Computed values

Within DFT-LDA, ordered K0.5Cs0.5AlSi (P4mm, No. 99) is found to have an E_f of -0.14 eV/atom.

In2AlN3 (P-3m1) (at 3 GPa) was studied in DFT-LDA, where its calculated minimum direct band gap equals 1.290 eV.

Within Stillinger-Weber (force field), ordered CdSe0.2Te0.8 (I-4m2, No. 119) is found to have an atomic volume of 32.7 Å³ per atom.

ordered Mg0.5Cd0.5O (Pmmn, No. 59) was studied in DFT (PBEsol), where its modulus of rigidity (Hill average) equals 71.74 GPa, its Hill-averaged Young's modulus equals 185.7 GPa, its energy difference ΔE with respect to the R-3m phase equals 11.43 meV per atom, its polycrystalline Poisson's ratio ν (Hill average) equals 0.294 and its aggregate compressional wave velocity VP equals 6.297 km s⁻¹.